DFT results

(02-21)-oriented Ag12Al5Sr2 surface (space group #166) | r2SCAN meta-GGA | surface energy per unit area: 1.00 J/m2
(001)-oriented scheelite-type AsO4Y surface (space group #88) | r2SCAN meta-GGA | surface energy per unit area: 0.92 J/m2
(001)-oriented GaY2 surface (space group #62) | r2SCAN+rVV10 | surface energy per unit area: 1.28 J/m2
(01-12)-oriented HgMgSSe surface (space group #156) | r2SCAN meta-GGA | surface energy per unit area: 0.44 J/m2
(111)-oriented AgMn2Zn9 surface (space group #123) | r2SCAN meta-GGA | surface energy per unit area: 1.16 J/m2
(10-10)-oriented Ca2GeO4 surface (space group #164) | r2SCAN meta-GGA | surface energy per unit area: 1.12 J/m2
(211)-oriented CaO4Y2 surface (space group #227) | r2SCAN meta-GGA (remark: may be polar) | surface energy per unit area: 1.49 J/m2
(001)-oriented K2NiF4-type Ba2O4Sn surface | r2SCAN meta-GGA | surface energy per unit area: 0.55 J/m2